Simulation summary

With HSE06, we obtain for TiAs2O5 (space group Pbcn) an energy of formation of -1.88 eV/atom.
With PBEsol, we obtain for Na2TlHf6N9 (space group P-31m) an energy of formation of -1.41 eV/atom.
Calculations on Ta3Zr3C (space group Fd-3m) with PBEsol yield a shear modulus of 46 GPa and a Young's modulus of 127 GPa.
With HSE06, we obtain for W2MnKO8 (space group P-1) a computed band gap of 2.90 eV.
With r2SCAN, we obtain for PbNdGe (space group Cmcm) a bulk modulus of 61 GPa.
Calculations on Al3InZn2Se8 (space group P-4) with HSE06 yield a computed band gap of 2.82 eV.
Calculations on Ga3Cu3Ir7Ti7Li3Sb4 (space group R3) with r2SCAN yield a shear modulus of 54 GPa and a Young's modulus of 145 GPa.
With r2SCAN, we obtain for LuNi (space group Pnma) a net moment of 0.00 μB/atom.
With r2SCAN, we obtain for ScLu3O6 (space group C2/m) a volume of 14.6 Å³/atom.
With r2SCAN, we obtain for Fe4MoGe4 (space group I4/m) a volume of 14.9 Å³/atom.
With PBEsol, we obtain for kotulskite (PdTe) (space group P63/mmc) a net moment of 0.00 μB/atom.
With r2SCAN, we obtain for a (100)-oriented surface of SnCd30Se21S11 (space group Cm) (remark: may be polar) a surface energy of 0.42 J/m2.
Calculations on CuBaH (space group P6_3/mmc) with r2SCAN yield a bulk modulus of 35 GPa.
With r2SCAN+rVV10, we obtain for NaSn2O6H3 (space group Cm) a density of 4.70 g/cm³, an energy above competing phases of 43 meV/atom and a cohesive energy of 4.26 eV/atom.
Calculations on Ba3PO2N2H (space group P2_1/c) with r2SCAN yield a bulk modulus of 69 GPa.
With r2SCAN+rVV10, we obtain for FeB-type LaSi a bulk modulus of 72 GPa.
Calculations on AlLaBr6 (space group P4_122) with an estimate of Ce³⁺'s light (r2SCAN+U ΔSCF and a learned potential's force constants) yield an estimated Stokes shift of Ce³⁺ of 0.09 eV and an estimated width of each of Ce³⁺'s two emission bands at 300 K of 115 meV.
Calculations on Li6NaCsSi8O20 (space group Pm) with r2SCAN+rVV10 yield a computed band gap of 4.69 eV.
With r2SCAN+U, we obtain for Bi2Lu2Te2O9Cl2 (space group P1) a volume of 16.4 Å³/atom.
With r2SCAN, we obtain for a (0001)-oriented surface of Sn2MoLu3La3 (space group P-62m) a surface energy of 1.08 J/m2.
Calculations on GaRbO2 (space group I-42d) with HSE06 yield a computed least direct gap of 4.85 eV, a computed band gap with spin-orbit coupling of 4.81 eV, a density of 4.74 g/cm³ and an energy above competing phases of -92 meV/atom.
With the study of adsorption in HSE06+D4 (starting from r2SCAN's structures), we obtain for the (12-1) surface of AgCuSn5Te7 (space group P1) (remark: on one of two sides that nearly tie) an adsorption energy of CO by HSE06+D4 of -0.59 eV and an adsorption energy of H less that of CO by HSE06+D4 of 0.63 eV.
With r2SCAN, we obtain for a (001)-oriented surface of NiSr2O4 (space group I4/mmm) a work function of 3.75 eV.
With r2SCAN, we obtain for ErCs3As2 (space group Ia-3) a shear modulus of 11 GPa and a Young's modulus of 28 GPa.